Calculated properties

According to r²SCAN, the Ag-Au-In compound Ag$_{3}$Au$_{4}$In [I4/mmm, tetragonal] has a PDOS(E$_{F}$) of silver 4d orbitals per eV per atom of Ag of 0.039, a PDOS(E$_{F}$) of gold 5d orbitals per eV per atom of Au of 0.078, a PDOS(E$_{F}$) of indium 5s orbitals per eV per atom of In of 0.14 and a PDOS(E$_{F}$) of indium 5p orbitals per eV per atom of In of 0.37.
According to r²SCAN+U, CuZnIrO$_{4}$ (copper zinc iridium oxide) [Imma, orthorhombic] has a PDOS(E$_{F}$) of copper 3d orbitals per eV per atom of Cu of 0.018, a PDOS(E$_{F}$) of zinc 3d orbitals per eV per atom of Zn of 0.005, a PDOS(E$_{F}$) of iridium 5d orbitals per eV per atom of Ir of 0.39 and a PDOS(E$_{F}$) of oxygen 2p orbitals per eV per atom of O of 0.054.
According to r²SCAN, Rh3PdGe2 [Pmc21] has a PDOS(E$_{F}$) of rhodium 4d orbitals per eV per atom of Rh of 0.87, a PDOS(E$_{F}$) of palladium 4d orbitals per eV per atom of Pd of 0.38, a PDOS(E$_{F}$) of germanium 4s orbitals per eV per atom of Ge of 0.040 and a PDOS(E$_{F}$) of germanium 4p orbitals per eV per atom of Ge of 0.22.
According to r²SCAN, Zr$_{5}$Ru$_{19}$P$_{12}$ (zirconium ruthenium phosphide) [P$\bar{6}$2m, hexagonal] has a PDOS(E$_{F}$) of zirconium 4d orbitals per eV per atom of Zr of 0.66, a PDOS(E$_{F}$) of ruthenium 4d orbitals per eV per atom of Ru of 0.52 and a PDOS(E$_{F}$) of phosphorus 3p orbitals per eV per atom of P of 0.16.
According to r²SCAN, Mg2SbN [R-3m] has a PDOS(E$_{F}$) of antimony 5s orbitals per eV per atom of Sb of 0.035, a PDOS(E$_{F}$) of antimony 5p orbitals per eV per atom of Sb of 0.33 and a PDOS(E$_{F}$) of nitrogen 2p orbitals per eV per atom of N of 0.016.
According to r²SCAN, Zr6CrSb2 [P-62m] has a PDOS(E$_{F}$) of zirconium 4d orbitals per eV per atom of Zr of 0.84, a PDOS(E$_{F}$) of chromium 3d orbitals per eV per atom of Cr of 0.68, a PDOS(E$_{F}$) of antimony 5s orbitals per eV per atom of Sb of 0.006 and a PDOS(E$_{F}$) of antimony 5p orbitals per eV per atom of Sb of 0.087.
According to r²SCAN, the Zn-In compound ZnIn$_{5}$ [P$\bar{6}$m2, hexagonal] has a PDOS(E$_{F}$) of zinc 3d orbitals per eV per atom of Zn of 0.007, a PDOS(E$_{F}$) of indium 5s orbitals per eV per atom of In of 0.13 and a PDOS(E$_{F}$) of indium 5p orbitals per eV per atom of In of 0.33.
At the r²SCAN level, ZrAuZn4 [P6/mmm] shows a PDOS(E$_{F}$) of zirconium 4d orbitals per eV per atom of Zr of 1.32, a PDOS(E$_{F}$) of gold 5d orbitals per eV per atom of Au of 0.11 and a PDOS(E$_{F}$) of zinc 3d orbitals per eV per atom of Zn of 0.010.
At the r²SCAN level, Rh2FeAl [P4/mmm] shows a PDOS(E$_{F}$) of rhodium 4d orbitals per eV per atom of Rh of 0.27, a PDOS(E$_{F}$) of iron 3d orbitals per eV per atom of Fe of 0.71 and a PDOS(E$_{F}$) of aluminum 3p orbitals per eV per atom of Al of 0.13.
At the r²SCAN level, La$_{3}$FeC$_{3}$ (lanthanum iron carbide) [Cmcm, orthorhombic] shows a PDOS(E$_{F}$) of lanthanum 5d orbitals per eV per atom of La of 0.39, a PDOS(E$_{F}$) of lanthanum 4f orbitals per eV per atom of La of 0.055, a PDOS(E$_{F}$) of iron 3d orbitals per eV per atom of Fe of 0.37 and a PDOS(E$_{F}$) of carbon 2p orbitals per eV per atom of C of 0.16.
According to r²SCAN, the Mg-Zn-Ga compound Mg$_{5}$ZnGa [P4/mmm, tetragonal] has a PDOS(E$_{F}$) of zinc 3d orbitals per eV per atom of Zn of 0.003, a PDOS(E$_{F}$) of gallium 4s orbitals per eV per atom of Ga of 0.065 and a PDOS(E$_{F}$) of gallium 4p orbitals per eV per atom of Ga of 0.55.
At the r²SCAN+rVV10 level, La$_{5}$NiTe$_{2}$ (lanthanum nickel telluride) [Pbam, orthorhombic] shows a PDOS(E$_{F}$) of lanthanum 5d orbitals per eV per atom of La of 1.12, a PDOS(E$_{F}$) of lanthanum 4f orbitals per eV per atom of La of 0.13, a PDOS(E$_{F}$) of nickel 3d orbitals per eV per atom of Ni of 0.47, a PDOS(E$_{F}$) of tellurium 5s orbitals per eV per atom of Te of 0.010 and a PDOS(E$_{F}$) of tellurium 5p orbitals per eV per atom of Te of 0.081.
According to r²SCAN, the Hf-Ta-Nb compound HfTa$_{2}$Nb$_{2}$ [R$\bar{3}$m, rhombohedral] has a PDOS(E$_{F}$) of hafnium 5d orbitals per eV per atom of Hf of 1.02, a PDOS(E$_{F}$) of tantalum 5d orbitals per eV per atom of Ta of 1.10 and a PDOS(E$_{F}$) of niobium 4d orbitals per eV per atom of Nb of 1.27.
According to r²SCAN, Sc4TiZn5 [P4/mmm] has a PDOS(E$_{F}$) of scandium 3d orbitals per eV per atom of Sc of 1.12, a PDOS(E$_{F}$) of titanium 3d orbitals per eV per atom of Ti of 0.73 and a PDOS(E$_{F}$) of zinc 3d orbitals per eV per atom of Zn of 0.017.
According to r²SCAN, the Sc-Hf-Co compound Sc$_{5}$HfCo$_{6}$ [Cmmm, orthorhombic] has a PDOS(E$_{F}$) of scandium 3d orbitals per eV per atom of Sc of 0.27, a PDOS(E$_{F}$) of hafnium 5d orbitals per eV per atom of Hf of 0.40 and a PDOS(E$_{F}$) of cobalt 3d orbitals per eV per atom of Co of 0.16.
At the r²SCAN level, HfInH (hafnium indium hydride) [P$\bar{6}$m2, hexagonal] shows a PDOS(E$_{F}$) of hafnium 5d orbitals per eV per atom of Hf of 0.60, a PDOS(E$_{F}$) of indium 5s orbitals per eV per atom of In of 0.014, a PDOS(E$_{F}$) of indium 5p orbitals per eV per atom of In of 0.15 and a PDOS(E$_{F}$) of hydrogen 1s orbitals per eV per atom of H of 0.004.
According to r²SCAN, Au6Bi5 [Cmmm] has a PDOS(E$_{F}$) of gold 5d orbitals per eV per atom of Au of 0.089, a PDOS(E$_{F}$) of bismuth 6s orbitals per eV per atom of Bi of 0.019 and a PDOS(E$_{F}$) of bismuth 6p orbitals per eV per atom of Bi of 0.59.
At the r²SCAN level, the Sr-Ca-Pd-Ga compound SrCaPdGa [Amm2, orthorhombic] shows a PDOS(E$_{F}$) of strontium 4d orbitals per eV per atom of Sr of 0.51, a PDOS(E$_{F}$) of calcium 3d orbitals per eV per atom of Ca of 0.39, a PDOS(E$_{F}$) of palladium 4d orbitals per eV per atom of Pd of 0.18, a PDOS(E$_{F}$) of gallium 4s orbitals per eV per atom of Ga of 0.041 and a PDOS(E$_{F}$) of gallium 4p orbitals per eV per atom of Ga of 0.74.
According to r²SCAN, Ni$_{8}$Ga$_{2}$Si (nickel gallium silicide) [C2/m, monoclinic] has a PDOS(E$_{F}$) of nickel 3d orbitals per eV per atom of Ni of 0.91, a PDOS(E$_{F}$) of gallium 4s orbitals per eV per atom of Ga of 0.059, a PDOS(E$_{F}$) of gallium 4p orbitals per eV per atom of Ga of 0.26 and a PDOS(E$_{F}$) of silicon 3p orbitals per eV per atom of Si of 0.28.
At the r²SCAN level, the Ca-Cu-Zn compound Ca$_{6}$CuZn$_{5}$ [Cmmm, orthorhombic] shows a PDOS(E$_{F}$) of calcium 3d orbitals per eV per atom of Ca of 0.62, a PDOS(E$_{F}$) of copper 3d orbitals per eV per atom of Cu of 0.070 and a PDOS(E$_{F}$) of zinc 3d orbitals per eV per atom of Zn of 0.005.
According to r²SCAN+rVV10, LaYAs$_{2}$ (lanthanum yttrium arsenide) [R$\bar{3}$m, rhombohedral] has a PDOS(E$_{F}$) of lanthanum 5d orbitals per eV per atom of La of 0.059, a PDOS(E$_{F}$) of lanthanum 4f orbitals per eV per atom of La of 0.017, a PDOS(E$_{F}$) of yttrium 4d orbitals per eV per atom of Y of 0.049, a PDOS(E$_{F}$) of arsenic 4s orbitals per eV per atom of As of 0.00 and a PDOS(E$_{F}$) of arsenic 4p orbitals per eV per atom of As of 0.057.
At the r²SCAN level, Sc3GeN [P4/mbm] shows a PDOS(E$_{F}$) of scandium 3d orbitals per eV per atom of Sc of 0.82, a PDOS(E$_{F}$) of germanium 4s orbitals per eV per atom of Ge of 0.012, a PDOS(E$_{F}$) of germanium 4p orbitals per eV per atom of Ge of 0.089 and a PDOS(E$_{F}$) of nitrogen 2p orbitals per eV per atom of N of 0.049.
At the r²SCAN level, CaEuPd4Tl2 [P-6m2] shows a PDOS(E$_{F}$) of calcium 3d orbitals per eV per atom of Ca of 0.23, a PDOS(E$_{F}$) of europium 5d orbitals per eV per atom of Eu of 0.44, a PDOS(E$_{F}$) of europium 4f orbitals per eV per atom of Eu of 1.14, a PDOS(E$_{F}$) of palladium 4d orbitals per eV per atom of Pd of 0.17, a PDOS(E$_{F}$) of thallium 6s orbitals per eV per atom of Tl of 0.058 and a PDOS(E$_{F}$) of thallium 6p orbitals per eV per atom of Tl of 0.56.
According to r²SCAN, Ti2Ta2Nb5 [P-1] has a PDOS(E$_{F}$) of titanium 3d orbitals per eV per atom of Ti of 1.66, a PDOS(E$_{F}$) of tantalum 5d orbitals per eV per atom of Ta of 1.08 and a PDOS(E$_{F}$) of niobium 4d orbitals per eV per atom of Nb of 1.11.
According to r²SCAN, eta-Ti$_{3}$NiAl$_{2}$N has a PDOS(E$_{F}$) of titanium 3d orbitals per eV per atom of Ti of 0.53, a PDOS(E$_{F}$) of nickel 3d orbitals per eV per atom of Ni of 0.17, a PDOS(E$_{F}$) of aluminum 3p orbitals per eV per atom of Al of 0.12 and a PDOS(E$_{F}$) of nitrogen 2p orbitals per eV per atom of N of 0.021.
According to r²SCAN, Hf$_{2}$WB$_{6}$ (hafnium tungsten boride) [P6/mmm, hexagonal] has a PDOS(E$_{F}$) of hafnium 5d orbitals per eV per atom of Hf of 0.37, a PDOS(E$_{F}$) of tungsten 5d orbitals per eV per atom of W of 0.94 and a PDOS(E$_{F}$) of boron 2p orbitals per eV per atom of B of 0.093.
At the r²SCAN level, Sc6Ir5Sn [Immm] shows a PDOS(E$_{F}$) of scandium 3d orbitals per eV per atom of Sc of 0.16, a PDOS(E$_{F}$) of iridium 5d orbitals per eV per atom of Ir of 0.55, a PDOS(E$_{F}$) of tin 5s orbitals per eV per atom of Sn of 0.10 and a PDOS(E$_{F}$) of tin 5p orbitals per eV per atom of Sn of 0.27.
At the r²SCAN level, the Co-Ni-Ga compound CoNiGa$_{2}$ [P4/mmm, tetragonal] shows a PDOS(E$_{F}$) of cobalt 3d orbitals per eV per atom of Co of 0.49, a PDOS(E$_{F}$) of nickel 3d orbitals per eV per atom of Ni of 0.43, a PDOS(E$_{F}$) of gallium 4s orbitals per eV per atom of Ga of 0.027 and a PDOS(E$_{F}$) of gallium 4p orbitals per eV per atom of Ga of 0.17.
According to r²SCAN, the Fe-Al compound Fe$_{4}$Al$_{11}$ [P$\bar{1}$, triclinic] has a PDOS(E$_{F}$) of iron 3d orbitals per eV per atom of Fe of 0.38 and a PDOS(E$_{F}$) of aluminum 3p orbitals per eV per atom of Al of 0.092.
At the r²SCAN level, C40 NbSi2 [P6222] shows a PDOS(E$_{F}$) of niobium 4d orbitals per eV per atom of Nb of 0.73 and a PDOS(E$_{F}$) of silicon 3p orbitals per eV per atom of Si of 0.11.
At the r²SCAN+rVV10 level, the Sr-Zn-Bi compound Sr$_{5}$Zn$_{2}$Bi$_{5}$ [C2/m, monoclinic] shows a PDOS(E$_{F}$) of strontium 4d orbitals per eV per atom of Sr of 0.33, a PDOS(E$_{F}$) of zinc 3d orbitals per eV per atom of Zn of 0.004, a PDOS(E$_{F}$) of bismuth 6s orbitals per eV per atom of Bi of 0.022 and a PDOS(E$_{F}$) of bismuth 6p orbitals per eV per atom of Bi of 0.17.
At the r²SCAN+rVV10 level, K$_{3}$Pt$_{2}$S$_{4}$ (potassium platinum sulfide) [Cmcm, orthorhombic] shows a PDOS(E$_{F}$) of platinum 5d orbitals per eV per atom of Pt of 0.71 and a PDOS(E$_{F}$) of sulfur 3p orbitals per eV per atom of S of 0.52.